First-principles data

clean rutile TiO2(110) slab, ordered monolayer of the phosphonic acid C12H24F3O3P (R-PO(OH)2 → RPO3H* + H*, R = 12,12,12-trifluorododecyl, H* on a surface anion), areal density 3.92 nm⁻², 3-molecule supercell | rev-vdW-DF2 (remark: sensitive to the slab's thickness; not every molecule is bonded to the surface; protons moved, so the layer isn't quite the equation's product) | number of gauche defects in the chains 0 per cell | average number of bonds formed with the substrate 1.33 per molecule | average O(molecule)–Ti(surface) bond distance 2.04 angstrom
bare monoclinic ZrO2(-111), ordered monolayer of the thiol C11H25NS (R-SH → RS* + H*, R = 11-aminoundecyl, H* on a surface anion), 4.51 molecules per nm², 2 per cell | rev-vdW-DF2 (remark: protons moved, so the layer isn't quite the equation's product) | number of gauche defects in the chains 0 per cell | average number of bonds formed with the substrate 1 per molecule | average S(molecule)–Zr(surface) bond distance 2.78 angstrom